| Compound | Symmetry | System | Method | Remark | Result |
|---|---|---|---|---|---|
| TaWMo | Fmm2 | - | LDA | - | density of electronic states g(E) within roughly 0.2 eV on either side of the Fermi level 0.463 states/eV per atom; mean Fermi velocity ⟨v_F⟩ 8.142 10⁵ m/s |
| InGaAsSb | P3m1 | biaxial ε_∥ = +1.6%, (10-10) plane | RPBE | - | density of electronic states g(E) within roughly 0.2 eV on either side of the Fermi level 0.091 states/eV per atom |
| Mg2Sn2Se3S | I4/mmm | at a pressure of 1 GPa | r²SCAN | doubtful | density of electronic states g(E) within roughly 0.2 eV on either side of the Fermi level 0.034 states/eV per atom |
| Sn2CGe | P3m1 | +1% uniaxial deformation along [0001] | r²SCAN | - | density of electronic states g(E) within roughly 0.2 eV on either side of the Fermi level 0.200 states/eV per atom; mean Fermi velocity ⟨v_F⟩ 3.978 10⁵ m/s |
| ThTc2Si2 | I4/mmm | biaxial ε_∥ = -1.6%, (001) plane | r²SCAN | - | density of electronic states g(E) within roughly 0.2 eV on either side of the Fermi level 0.920 states/eV per atom; strain energy E_s 2.985 meV atom⁻¹; mean in-plane stress σ_∥ (positive = tensile) -1.556 GPa |
| Co2AlSi2 | P-3m1 | applied [11-20]–[0001] shear of +3.38% | r2SCAN+rVV10 | - | density of electronic states g(E) within roughly 0.2 eV on either side of the Fermi level 0.294 states/eV per atom |
| SrBaRu2O6 | P4/mmm | biaxial ε_∥ = -1.5%, (001) plane | PBEsol | - | density of electronic states g(E) within roughly 0.2 eV on either side of the Fermi level 0.587 states/eV per atom; spin polarization near E_F 6.99 %; largest single-site spin moment (m_max) 0.997 μ_B; mean in-plane stress σ_∥ (positive = tensile) -5.129 GPa |
| ScNbS4 | P2/m | - | rev-vdW-DF2 | - | density of electronic states g(E) within roughly 0.2 eV on either side of the Fermi level 0.139 states/eV per atom |
| ScTiAl2O6 | R3 | - | PBEsol | - | density of electronic states g(E) within roughly 0.2 eV on either side of the Fermi level 0.515 states/eV per atom; spin polarization near E_F 99.99 %; largest single-site spin moment (m_max) 0.812 μ_B |
| Ta2W3CN4 | Amm2 | - | PBEsol | - | density of electronic states g(E) within roughly 0.2 eV on either side of the Fermi level 0.326 states/eV per atom |
| ReAuZn2 | P4/mmm | - | r2SCAN+rVV10 | - | density of electronic states g(E) within roughly 0.2 eV on either side of the Fermi level 0.524 states/eV per atom; mean Fermi velocity ⟨v_F⟩ 4.618 10⁵ m/s |
| Co2InSn | P21 | at a pressure of 4 GPa | PBE | - | density of electronic states g(E) within roughly 0.2 eV on either side of the Fermi level 0.707 states/eV per atom; spin polarization near E_F -58.57 %; largest single-site spin moment (m_max) 0.694 μ_B |
| Si5Ge2Sn3 | Cm | - | LDA | doubtful: the k-mesh, or the interpolation on it, may be too coarse | density of electronic states g(E) within roughly 0.2 eV on either side of the Fermi level 0.056 states/eV per atom |
| WAl3N4 | P-6m2 | - | PBEsol | - | density of electronic states g(E) within roughly 0.2 eV on either side of the Fermi level 0.229 states/eV per atom |
| Co3Fe | Pm-3m | - | LDA | - | density of electronic states g(E) within roughly 0.2 eV on either side of the Fermi level 1.304 states/eV per atom; mean Fermi velocity ⟨v_F⟩ 2.822 10⁵ m/s; spin polarization near E_F -46.61 %; largest single-site spin moment (m_max) 2.483 μ_B |
| RuMn3N | C2 | - | PBEsol | not the ground state; doubtful | density of electronic states g(E) within roughly 0.2 eV on either side of the Fermi level 1.046 states/eV per atom; spin polarization near E_F 10.87 %; largest single-site spin moment (m_max) 2.351 μ_B |